Calculated properties

DFT (r2SCAN) gives zinc-blende beryllium selenide [F-43m, cubic] (external pressure of 20 GPa) an a-axis length of 4.864 Å, a volumetric mass density of 5.078 g/cm³, a mean nearest-neighbor separation of 2.106 Å, a d_min(Be–first shell) of 2.106 Å, a maximum first-shell Be–neighbour separation r_max of 2.106 Å and a relative volume variation of -16.33 %. In experiments on BeSe (sphalerite, F-43m) at ambient pressure, a = 5.13 Å and the density is 4.315 g/cm³.
DFT (r2SCAN) gives wurtzite zinc sulfide [P63mc, hexagonal] (uniaxial [1-100] strain of -1.5%) an a-axis length of 3.768 Å, a c-axis lattice parameter of 6.258 Å, a volumetric mass density of 4.161 g/cm³, a mean nearest-neighbor separation of 2.326 Å, a d_min(S–first shell) of 2.326 Å and a maximum first-shell S–neighbour separation r_max of 2.333 Å. As measured, unstrained ZnS (wurtzite 2H, P63mc) has a density of 4.09 g/cm³ (X-ray density). As measured, unstrained ZnS (α, P63mc) has a = 3.81, c = 6.26 Å (300 K).
hybrid DFT (HSE06) gives Ga3AlPAs3 [Amm2] (+1.5% biaxial strain in the (001) plane) an a-axis length of 4.040 Å, a b lattice parameter of 8.080 Å, a c-axis lattice parameter of 11.10 Å, a volumetric mass density of 4.507 g/cm³, a mean nearest-neighbor separation of 2.429 Å and a d_min(Ga–first shell) of 2.406 Å.
DFT (r2SCAN) gives Ga4BAs5 [I-4, tetragonal] an a-axis length of 8.658 Å, a c-axis lattice parameter of 5.499 Å, a volumetric mass density of 5.352 g/cm³ and a mean nearest-neighbor separation of 2.272 Å.
DFT (r2SCAN) gives A-type yttrium oxide (uniaxial [1-100] strain of +0.75%) an a-axis length of 3.672 Å, a c-axis lattice parameter of 5.842 Å, a volumetric mass density of 5.532 g/cm³, a mean nearest-neighbor separation of 2.269 Å, a d_min(Y–first shell) of 2.199 Å and a maximum first-shell Y–neighbour separation r_max of 2.599 Å. In the lab, unstrained Y2O3 (bcc, Ia-3) shows a density of 5.03 g/cm³.
DFT (r2SCAN) predicts that Sc2FeAuC [P4/mmm, tetragonal] (external pressure of 4 GPa) has an a-axis length of 4.539 Å, a c-axis lattice parameter of 3.587 Å, a volumetric mass density of 7.969 g/cm³, a mean nearest-neighbor separation of 2.204 Å and a Fe-site bond length averaged over the 2 nearest neighbours of 1.794 Å.
DFT (r2SCAN) gives Sc3NiZn2 [P4/mmm] an a-axis length of 3.251 Å, a c-axis lattice parameter of 9.911 Å, a volumetric mass density of 5.142 g/cm³ and a mean nearest-neighbor separation of 2.809 Å.
DFT (r2SCAN) gives ordered Ga0.5In0.5As0.5Sb0.5 [P3m1, trigonal] (+1.5% (11-20) biaxial strain) an a-axis length of 4.366 Å, a c-axis lattice parameter of 21.58 Å, a volumetric mass density of 5.396 g/cm³, a mean nearest-neighbor separation of 2.619 Å, a d_min(As–first shell) of 2.480 Å and a maximum first-shell As–neighbour separation r_max of 2.676 Å.